a shorted capacitor of tetragonal (P4mm) PbZr0.5Ti0.5O3 (001) between Ir-ended IrAl(001) electrodes, 16 cation planes thick, ending in (Zr,Ti)O2 below and PbO above, ordered alloy, CsCl-type IrAl strained to fit the film, abrupt single-domain model, polarized toward the top interface, at the interface that the polarization points away from; r²SCAN+rVV10 (remark: not checked against measurements; the electrode is strained by up to 5.7%); areal density of contacts from the film's O to the electrode's Ir: 12.6 per nm²; shortest length of contacts from the film's O to the electrode's Ir: 2.05 Å; mean length of contacts from the film's O to the electrode's Ir: 2.06 Å; areal density of contacts from the film's Zr to the electrode's Ir: 12.6 per nm²; shortest length of contacts from the film's Zr to the electrode's Ir: 3.07 Å; mean length of contacts from the film's Zr to the electrode's Ir: 3.08 Å
polar tetragonal (P4mm) KNbO3(001) slab between the (001) faces of two short-circuited iridium electrodes, 16 cation planes thick, ending in NbO2 below and KO above, fcc Ir strained to fit the film, abrupt single-domain model, polarized toward the top interface, reached by spontaneous reversal from the opposite polarity, at the interface that the polarization points away from; r²SCAN+rVV10 (remark: not checked against measurements); areal density of contacts from the film's O to the electrode's Ir: 12.7 per nm²; shortest length of contacts from the film's O to the electrode's Ir: 2.09 Å; mean length of contacts from the film's O to the electrode's Ir: 2.09 Å; areal density of contacts from the film's Nb to the electrode's Ir: 25.4 per nm²; shortest length of contacts from the film's Nb to the electrode's Ir: 2.89 Å; mean length of contacts from the film's Nb to the electrode's Ir: 2.90 Å